crystal; symmetry; system; functional; result
La2Co2In; Cmmm; -; r2SCAN meta-GGA; "elastic constant C11 96.1 GPa; elastic constant C12 37.3 GPa; elastic constant C13 51.0 GPa; elastic constant C22 70.9 GPa; elastic constant C23 46.3 GPa; elastic constant C33 96.8 GPa"
C4H9NOS2; P-1; -; r2SCAN+rVV10 shifted to the HSE06 gap; "direct absorption onset at α = 1 μm⁻¹ 5.74 eV; calculated offset of the absorption onset above the band gap 0.07 eV; direct absorption onset at α = 10 μm⁻¹ 6.16 eV; direct-transition absorption coefficient α(589 nm) 0.00 per μm; theoretical maximum power conversion efficiency of a 0.5 μm thick solar cell from direct absorption 0.0 %"
CsMgScI6; P312; -; HSE06 hybrid DFT; "calculated direct band gap 3.52 eV; calculated band gap with SOC 3.15 eV; calculated SOC-corrected minimum direct gap 3.15 eV"
Sc3Co2Ge7; Cmmm; -; r2SCAN meta-GGA; bulk elastic modulus 109 GPa
Sc4Rh2InGa; R-3m; -; r2SCAN meta-GGA; "reflectance at 450 nm 42 %; reflectance at 550 nm 28 %; reflectance at 633 nm 30 %; reflectance at 650 nm 33 %"
CoNi2CuAl4; R-3m; -; r2SCAN meta-GGA; D(EF) 0.24 per eV per atom
CuAgAu2; P4/mmm; -; r2SCAN meta-GGA; interband ε2 averaged over 800–2500 nm 15
Ca3Mg; Pm-3m; -; r2SCAN meta-GGA; "lightness (L*) 91; color coordinate a* -4; b* 13; C* 14"
Mg5Ga2Bi; I4/mcm; -; r2SCAN meta-GGA; "unscreened plasma frequency 4.07 eV; RMS Fermi velocity 5.70 ×10⁵ m/s; figure of merit ρ0λ 18.6 ×10⁻¹⁶ Ω m²; smallest principal plasma frequency 3.49 eV; maximum plasma frequency 4.33 eV; resistivity scaling figure of merit ρλ for the best axis 16.8 ×10⁻¹⁶ Ω m²"
SrGaSb; Pnma; -; r2SCAN+rVV10; "imaginary part of the interband dielectric function at 0.5 eV 24; imaginary part of the interband dielectric function at 0.75 eV 15; imaginary part of the interband dielectric function at 1 eV 6.9; imaginary part of the interband dielectric function at 1.25 eV 7.5; imaginary part of the interband dielectric function at 1.5 eV 12; imaginary part of the interband dielectric function at 2 eV 16"
Ca12Bi4PN3; Im-3m; -; r2SCAN with spin–orbit coupling; "VB spin splitting 0.00 meV; valence-band spin-splitting coefficient α 0.00 eV Å; CB spin splitting 0.00 meV; coefficient α of the linear-in-k spin splitting in the conduction band 0.00 eV Å"
KCuSnTe3; P21/m; 119Sn Mössbauer spectrum; r2SCAN+rVV10; "Sn isomer shift relative to CaSnO3 or SnO2 2.08 mm/s; Sn quadrupole splitting 0.38 mm/s; electric field gradient Vzz at Sn -4.64 ×10²¹ V/m²; tin electric field gradient (EFG) asymmetry parameter 0.07"
GaBO3; Pnma; -; r2SCAN meta-GGA; "G-modulus 99.6 GPa; Young's modulus E 257 GPa; Poisson's ratio ν 0.29; density ρ 4.83 g cm⁻³; modulus of hydrostatic compression 201 GPa; universal anisotropy factor AU 0.16"
Ti3Fe8Al; P3m1; -; r2SCAN meta-GGA; electric field gradient Vzz at Al -0.04 ×10²¹ V/m²
Ca2LaRuC4; C2/m; -; r2SCAN meta-GGA; formation enthalpy -0.2 eV per atom
NaTi2O2(AsO4); C2/c; -; r2SCAN meta-GGA; "Ti quadrupolar coupling constant CQ (absolute value) 16.6 MHz; frequency of the uppermost Ti NQR line 3.23 MHz; electric field gradient Vzz at As -25.7 ×10²¹ V/m²; arsenic electric field gradient (EFG) asymmetry parameter 0.45; As quadrupolar coupling constant CQ (absolute value) 193 MHz; frequency of the uppermost As NQR line 99.7 MHz"